Simulation summary

## SrCuBiSb (P4/nmm)
r²SCAN+rVV10 results
occupation n_3d per Cu atom: 9.8
occupied Cu 3d band center relative to the Fermi level: -3.10 eV
occupation n_6s per Bi atom: 1.8
occupied Bi 6s band center relative to the Fermi level: -10.55 eV
occupation n_6p per Bi atom: 3.6
occupied Bi 6p band center relative to the Fermi level: -2.10 eV

## CaAlCmO4 (No. 107)
r2SCAN results
occupation n_3p per Al atom: 0.7
normalized first moment of the occupied Al 3p projected density of states about the VBM: -4.39 eV
Cm 6d orbital occupancy per atom: 1.2
center of gravity of occupied Cm 6d states relative to the valence band edge Ev: -2.97 eV
Cm 5f orbital occupancy per atom: 7.1
center of gravity of occupied Cm 5f states relative to the valence band edge Ev: -0.95 eV

## Ca2CeHfAs4 (No. 10)
r2SCAN results
occupation n_4p per As atom: 4.2
normalized first moment of the occupied As 4p projected density of states about the VBM: -1.91 eV

## YMgAg2 (No. 225)
r2SCAN results
occupation n_4d per Y atom: 2.5
occupied Y 4d band center relative to the Fermi level: -1.91 eV
occupation n_4d per Ag atom: 9.8
occupied Ag 4d band center relative to the Fermi level: -5.16 eV

## LaMgCoAl2 (P4/mmm)
r2SCAN results
occupation n_5d per La atom: 2.7
occupied La 5d band center relative to the Fermi level: -2.15 eV
occupation n_4f per La atom: 0.1
occupied La 4f band center relative to the Fermi level: -1.57 eV
occupation n_3d per Co atom: 8.2
occupied Co 3d band center relative to the Fermi level: -2.18 eV

## Cs2NaCdF6 (No. 225)
r2SCAN results
occupation n_5p per Cs atom: 5.9
occupied Cs 5p band center relative to the Fermi level: -4.67 eV
occupation n_4d per Cd atom: 9.8
occupied Cd 4d band center relative to the Fermi level: -5.72 eV
occupation n_2p per F atom: 5.7
occupied F 2p band center relative to the Fermi level: -1.45 eV

## Na4LiIO6 (No. 12)
r2SCAN results
occupation n_5p per I atom: 1.5
normalized first moment of the occupied I 5p projected density of states about the VBM: -5.60 eV
occupation n_2p per O atom: 5.1
normalized first moment of the occupied O 2p projected density of states about the VBM: -1.88 eV

## Cr2FeZnN (P4/mmm)
r2SCAN results
occupation n_2p per N atom: 4.3
occupied N 2p band center relative to the Fermi level: -6.63 eV

## Ba2PuO2(PO4)2 (C2/m)
r²SCAN+U results
occupation n_3p per P atom: 1.1
normalized first moment of the occupied P 3p projected density of states about the VBM: -4.58 eV
occupation n_2p per O atom: 4.9
normalized first moment of the occupied O 2p projected density of states about the VBM: -2.49 eV

## LaRhSn2 (No. 63)
r2SCAN results
occupation n_5s per Sn atom: 1.3
occupied Sn 5s band center relative to the Fermi level: -7.76 eV
occupation n_5p per Sn atom: 2.7
occupied Sn 5p band center relative to the Fermi level: -2.79 eV

## YSc3Ag2 (No. 26)
r2SCAN results
occupation n_4d per Y atom: 2.2
occupied Y 4d band center relative to the Fermi level: -1.36 eV
occupation n_3d per Sc atom: 1.8
occupied Sc 3d band center relative to the Fermi level: -1.13 eV
occupation n_4d per Ag atom: 9.7
occupied Ag 4d band center relative to the Fermi level: -5.42 eV

## CsCeCr2O8 (No. 12)
r²SCAN+U results
occupation n_5p per Cs atom: 6.0
normalized first moment of the occupied Cs 5p projected density of states about the VBM: -8.26 eV
occupation n_5d per Ce atom: 1.0
normalized first moment of the occupied Ce 5d projected density of states about the VBM: -5.35 eV
occupation n_4f per Ce atom: 1.2
normalized first moment of the occupied Ce 4f projected density of states about the VBM: -0.31 eV

## URhAl (No. 189)
r2SCAN results
occupation n_3p per Al atom: 1.9
occupied Al 3p band center relative to the Fermi level: -2.81 eV

## Ca3Cd2In (Cmmm)
r2SCAN results
occupation n_4d per Cd atom: 10
occupied Cd 4d band center relative to the Fermi level: -8.97 eV
occupation n_5s per In atom: 1.7
occupied In 5s band center relative to the Fermi level: -5.23 eV
occupation n_5p per In atom: 3.3
occupied In 5p band center relative to the Fermi level: -1.40 eV

## La2NiRh4Sn3 (P-4m2)
r2SCAN results
occupation n_5d per La atom: 2.0
occupied La 5d band center relative to the Fermi level: -2.41 eV
occupation n_4f per La atom: 0.2
occupied La 4f band center relative to the Fermi level: -1.73 eV
occupation n_3d per Ni atom: 8.8
occupied Ni 3d band center relative to the Fermi level: -1.50 eV

## Sr3Y2UN6 (C2/m)
r2SCAN results
occupation n_4d per Y atom: 1.5
normalized first moment of the occupied Y 4d projected density of states about the VBM: -1.54 eV
occupation n_6d per U atom: 2.0
normalized first moment of the occupied U 6d projected density of states about the VBM: -2.14 eV
occupation n_5f per U atom: 2.6
normalized first moment of the occupied U 5f projected density of states about the VBM: -0.91 eV